First-principles data

[HISS] sapphire (Al2O3), mercury incorporated on the aluminum sublattice, total magnetic moment 1 μB for q = -2 and 0 μB for q = -3: mass-weighted displacement ΔQ between the charge states (-2/-3) = 2.33 amu^½ Å, largest displacement of an atom between the charge states (-2/-3) = 0.15 Å
[HSE06] monoclinic O2Zr (No. 14), yttrium incorporated on the zirconium sublattice, net spin moment: 2 μB for charge +1, 1 μB for charge 0, metastable defect configuration for charge 0 (remark: the same atoms are lower as another defect): mass-weighted displacement ΔQ between the charge states (+1/0) = 2.75 amu^½ Å, largest displacement of an atom between the charge states (+1/0) = 0.18 Å
[HISS] 4H-CSi, vacancy–fluorine defect pair (V_C–F_C), C_k–C_k site pair, M(q = +1) = 0 μ_B, M(q = 0) = 1 μ_B, with the q = +1 state metastable: mass-weighted displacement ΔQ between the charge states (+1/0) = 3.51 amu^½ Å, largest displacement of an atom between the charge states (+1/0) = 0.70 Å
[r2SCAN] w-AlN, aluminum self-interstitial, net spin moment: 1 μB for charge 0, 0 μB for charge -1, metastable defect configuration for charge -1: mass-weighted displacement ΔQ between the charge states (0/-1) = 1.83 amu^½ Å, largest displacement of an atom between the charge states (0/-1) = 0.16 Å